Task: estimate the GGA-PBEsol result for Zr2Se3Te (P-3m1, #164).
Answer: DOS within ~0.4 eV of E_F 0.237 states/eV per atom

Q: What does PBE+U give for CuO2 (copper dioxide) (Fd-3m, #227)?
A: The DOS within ~0.4 eV of E_F is 0.745 states/eV per atom, the spin polarisation in the vicinity of the Fermi level is 79.53 % and the maximum spin magnetic moment on a single atom is 0.542 μB.

Q: What does LDA give for Mo (molybdenum) (I4/mmm, #139)?
A: The DOS within ~0.4 eV of E_F is 0.938 states/eV per atom.

Q: What does rSCAN give for Zr3NbO8 (R-3m, #166) (remark: doubtful)?
A: The DOS within ~0.4 eV of E_F is 0.319 states/eV per atom.